formula, case, functional, remark, "barrier to diffusion (highest point of the easiest path through the glass, relative to the lowest site) [eV]"
amorphous TiSi2O6, "one Xe atom, at one cell's bottleneck, in a ring of 4 Ti, 4 Si and 8 O atoms, centred 1.49 Å from the nearest atom of the undisturbed glass, closest contact Xe to O 2.76 Å", PBE0-D3(BJ) on r2SCAN+rVV10 geometries, not checked against measurements; a learned potential made the glass; bonds of the glass change; counted from a lower form of the glass, 2.44